Calculated properties

At the HSE06 level, a substitutional Ru atom in diamond-cubic Ge [Fd-3m, cubic] (at the measured lattice, charge -1, spin 1/2, about C3v symmetry, nucleus: Ge with 1 Ru at 2.37 Å and 3 Ge at 2.45 Å, 2.37 Å from the atom with the most spin) (remark: sensitive to the k-mesh; rough, as it's sensitive to the k-mesh; the isotropic part lacks core polarization) shows an isotropic hyperfine coupling A_iso of the ⁷³Ge nucleus of -45.5 MHz and a ⁷³Ge anisotropic hf coupling A_aniso (A∥ = A_iso + 2A_aniso) of -2.10 MHz. According to r2SCAN+rVV10, an N atom (in C4H12N2Sn; bonded to 2 C and Sn) of the adsorbed product of the step O-H* + O-Sn(NMe2)3* → (O)2Sn(NMe2)2* + HNMe2 (earlier: Sn(NMe2)4 binds at O-H and loses NMe2 as HNMe2) on hydroxylated m-HfO2(-111) with terminal and bridging OH coverages of 2.3 and 2.3 nm⁻² (at a coverage of 0.76/nm²) (remark: the product may have lower forms) has a bonded N–C distance of 1.45 Å, a bonded N–Sn distance of 2.02 Å and a vertical distance above the highest heavy atom of the adsorbate-free surface of 2.4 Å. According to BEEF-vdW on rescaled rev-vdW-DF2 geometries, inward hopping of B atoms at the stepped (10-15) facet of Ru (1.0 B atoms per nm², from the lowest-energy adsorption site to the lowest-energy subsurface site at depth ≤ 2.15 Å) (remark: not checked against measurements; the highest saddle may be that of a move along the surface; the saddle leads to a state with a displaced host atom) has a zero-point-exclusive overall barrier height of 1.70 eV. According to PBEsol, the band of the bend of OH bonded to two La (mixed with the bend of OH bonded to three La; one mode per cell) at the reacting site after the step O-H* + MoO2Cl2 → O-MoO2Cl* + HCl on hydroxylated (0001) surface of hexagonal La2O3 with 10.0 OH groups per square nanometer (cell area 1.2 nm²) (remark: not checked against measurements; one of several forms of this termination; the product may have lower forms; less sure, as it couples to atoms that were held; rough, from few k-points) has an IR intensity per cell summed over both in-plane directions of 15 km/mol. According to r2SCAN ΔSCF on r2SCAN+rVV10 geometries, a V atom (in C6H13O3V; bonded to 3 O, and to 2 O of the surface) of the adsorbed product of the step O-VO(OiPr)2* + H → O-VO(OiPr)(OCMe2)* + H2 (earlier: VO(OiPr)3 binds at O-H and loses OiPr as iPrOH) on α-cristobalite SiO2(101) surface with 4.9 single silanol groups per nm² (at a coverage of 0.61/nm²) (remark: its lab check passed, but had no case like this; its calibration, in a metal, may not carry over; the product may have lower forms; about the mean of a spin-split line; less sure for a transition metal in a compound) has a V 2p3/2 core ionization energy (relative to the vacuum level of the surface with no adsorbate, calibrated using one experimental peak) of 521.24 eV. At the binary-encounter-Bethe (BEB) theory on G0W0 levels//ωB97X-D3(BJ) level, gaseous RuCp(SiH3)(CO) (name: carbonyl(cyclopentadienyl)(silyl)ruthenium) (remark: not checked against measurements) shows a total cross section for ionization by electron impact at 8 eV of 0.00889 Å², a total cross section for ionization by electron impact at 10 eV of 0.944 Å², a total cross section for ionization by electron impact at 12 eV of 2.52 Å², a total cross section for ionization by electron impact at 15 eV of 5.55 Å², a total cross section for ionization by electron impact at 20 eV of 11.3 Å² and a total cross section for ionization by electron impact at 30 eV of 19.2 Å². According to TASK on r2SCAN+rVV10 geometries, HfS2:N (space group P-3m1) with N substituting 2.08% of S, [N_S] = 6.2×10²⁰ cm⁻³ (layered bulk, periodic dopants (q = 0), undoped r2SCAN+rVV10 cell, w/o SOC) (remark: not checked against measurements) has a hole–dopant coupling strength (RMS matrix element × cell volume, Δk = 0.58 Å⁻¹, 0.04 eV from the VBM) of 26 eV Å³. At the RPBE level, a Si dangling bond (backed by three Si) near the interface of HfSiO4 on Si(001) (0.6 Å into the Si from interface 1, the upper (001) face of Si against HfSiO4, total charge 0, reaction: Si-H + HCl → Si-Cl + H2) (remark: one path at one site in one model; not checked against measurements) shows an initial-state energy EIS referenced to the isolated neutral passivated dangling bond and HCl(g) of 1.65 eV, an energy of the transition state with respect to a lone neutral passivated site and a free HCl molecule of 1.97 eV, a ΔE of the final state (reference: passivated site alone at q = 0 and free HCl) of 0.81 eV and a total-energy change from separated reactants to separated products of 0.36 eV. According to HSE06, Ga on In's site next to interstitial O in bixbyite In2O3 [Ia-3] (charge +1, spin 1/2, on the In site with 6 O at a mean 2.19 Å, about C1 symmetry, nucleus: O with 1 O at 1.32 Å and 2 In at 2.23 Å, 1.32 Å from the atom with the most spin) has a ¹⁷O principal hyperfine coupling constant (smallest in magnitude) of 29.8 MHz, an intermediate-magnitude principal value of the ¹⁷O hyperfine tensor of 33.8 MHz, a largest-magnitude principal value of the ¹⁷O hyperfine tensor of -165 MHz and an A_iso^core(¹⁷O) of 52.9 MHz. According to HSE06 ΔSCF on r2SCAN geometries, an O atom (of a hydroxyl; neighbours In at 2.17 Å (which has 6 O), In at 2.40 Å (5 O), In at 2.47 Å (6 O); H at 0.972 Å; 0.97 Å from the defect) at an O vacancy holding two H (charge +2; as one H on metal and a hydroxyl; the missing O was bonded to 2 In and 1 Ga; nearest metals Ga at 1.8 Å, In at 2.3 Å, In at 2.9 Å, In at 3.7 Å and Ga at 3.7 Å) in amorphous In-Ga-O with In:Ga = 1:1 (remark: a learned potential made the glass; without the cell's charged background, about 0.2 eV higher per unit of positive charge) has a ΔBE(O 1s) relative to the O mean in the defect-free film of 1.16 eV. According to HSE06, S on O's site next to a vacancy of O in β-Ga2O3 [C2/m] (on the O site with 3 Ga neighbours at a mean 1.91 Å and the O site with 4 Ga neighbours at a mean 2.01 Å, net spin 0 μB at charge +2 and 1 μB at charge +1, in a metastable form at charge +1) (remark: one charge is never the lowest (negative U); such energies were too low in their lab check) has a vertical photoionisation energy for electron release from charge state +1 of 1.16 eV. At the r2SCAN on r2SCAN+rVV10 geometries level, an O atom (in C12H10Co2O6; bonded to C, and to Zr of the surface) of reacted dicobalt hexacarbonyl tert-butylacetylene (rearranged) on hydroxylated monoclinic ZrO2(-111) surface (4.5 bridging OH/nm²) (at a coverage of 0.75/nm²) (remark: other products may be lower) shows a ground-state partial charge on O from Bader analysis of -1.22 e, a Bader charge of O with the core hole (hole charge included) of -0.76 e and a core-hole-induced increase in the adsorbate's Bader electron count (overestimates CT) of 0.17. According to r2SCAN on r2SCAN+rVV10 geometries, a C atom (bonded to H, C and N; one of 2 alike) of intact adsorbed pyridine on clean Si(111) 2×2, adatom/rest-atom reconstructed (at a coverage of 0.65/nm²) (remark: the real surface's full reconstruction is left out; less sure, as electrons probably drifted into a level that the hole pulls down) has a Bader charge of C with the core hole (hole charge included) of -0.85 e and a core-hole-induced increase in the adsorbate's Bader electron count (overestimates CT) of 0.41. At the r2SCAN + T-matrix and Boltzmann transport level, Cl replacing P in zinc-blende InP (neutral, off-site Cl, vacancy–interstitial-like, defect concentration 1×10²⁰ cm⁻³) (remark: this method missed its lab check; rough, as an atom is too loosely held to be harmonic) shows a κL (300 K, boundary MFP 20 nm) of 3.02 W/(m K), a κL (300 K, boundary MFP 100 nm) of 5.21 W/(m K) and a κL (300 K, boundary MFP 1000 nm) of 7.72 W/(m K). At the r2SCAN-D4/SMD//B3LYP-D4 with 12 explicit outer waters level, the acid–base equilibrium [Co(HSO4)(H2O)5]²⁺ ⇌ H⁺ + [Co(SO4)(H2O)5]⁺ in aqueous medium (ligand, in any protonation state: sulfate) (remark: the same calculation in ωB97M-V/SMD missed its lab check; the method's mean absolute error on like measurements is 2.6 log units) shows an acid dissociation exponent at 25 °C of -8.9. According to harmonic transition-state theory on RPBE//rev-vdW-DF2, the reaction AlH(N(CH3)2)* → AlH* + N(CH3)2* on Al/Cu-terminated θ-CuAl2(101) has a log10 of the rate constant of the forward reaction in s⁻¹ at 200 °C of 2.7, a log10 of the rate constant of the forward reaction in s⁻¹ at 300 °C of 4.5, a log10 of the rate constant of the forward reaction in s⁻¹ at 400 °C of 5.8 and a log10 of the reverse rate coefficient in s⁻¹ per surface site at 300 °C, for unit coverages of the reacting species of 4.9.